formula; case; method; remark; result
α-cristobalite SiO2(101) with 4.9 single silanols per nm²; "reaction O-Ru(EtCp)* + H2O → O-Ru(OH)* + EtCpH (co-reactant's ligand exchange; following O-H* + Ru(EtCp)(dmpd) → O-Ru(EtCp)* + Hdmpd; the grafted Ru is bonded to one O and one OH of the surface; dmpd = 2,4-dimethylpentadienyl), 1.63 nm² cell"; transition-state theory on ωB97M-V//r2SCAN+rVV10 with a CCSD(T) cluster correction; "r2SCAN+rVV10 missed its lab check on barriers; a lower path may exist; a spin crossing wasn't calculated; the products lie above the transition state"; "log10(rate/s⁻¹) per free site from the gas at 1 Torr, 100 °C -6.1; log10(rate/s⁻¹) per free site from the gas at 1 Torr, 200 °C -4.6; log10(rate/s⁻¹) per free site from the gas at 1 Torr, 300 °C -3.7; log10(rate/s⁻¹) per free site from the gas at 1 Torr, 400 °C -3.0; log k (base 10, s⁻¹) referenced to the adsorbed state, T = 100 °C -5.2; log k (base 10, s⁻¹) referenced to the adsorbed state, T = 200 °C -1.6"
Si(100)-(2×1):H with one H on each dimer atom; etch step (*Si)2(*SiH)SiF + HCl(g) → (*Si)(*SiH)SiClF + *SiH (HCl breaking the Si-Si back bond), cell area 1.18 nm²; transition-state theory on ωB97M-V//r2SCAN+rVV10 with a CCSD(T) cluster correction; r2SCAN+rVV10 missed its lab check on barriers; "log10(rate/s⁻¹) per free site, from the gas at 1 Torr and 25 °C -19.1; log10(rate/s⁻¹) per free site, from the gas at 1 Torr and 250 °C -9.6; log10(rate/s⁻¹) per free site, from the gas at 1 Torr and 600 °C -4.4; common logarithm of the elementary-step rate constant in s⁻¹ at 25 °C, referenced to the adsorbed state -13.7; common logarithm of the elementary-step rate constant in s⁻¹ at 250 °C, referenced to the adsorbed state -2.5; common logarithm of the elementary-step rate constant in s⁻¹ at 600 °C, referenced to the adsorbed state 3.4"
Si(110) surface with all other surface sites capped by H; reaction SiHCl3(g) → SiHCl2* + Cl* (dissociative adsorption) at two bonded surface atoms (bare Ge and bare Ge), surface supercell of 1.25 nm²; transition-state theory on rev-vdW-DF2//r2SCAN+rVV10; r2SCAN+rVV10 missed its lab check on barriers; "log10(rate/s⁻¹) per free site from the gas at 1 Torr, 400 °C -0.6; log10(rate/s⁻¹) per free site from the gas at 1 Torr, 600 °C -0.2; log10(rate/s⁻¹) per free site from the gas at 1 Torr, 800 °C 0.1; log10(rate/s⁻¹) per free site from the gas at 1 Torr, 1000 °C 0.3; log k (base 10, s⁻¹) referenced to the adsorbed state, T = 400 °C 8.2; log k (base 10, s⁻¹) referenced to the adsorbed state, T = 600 °C 9.0"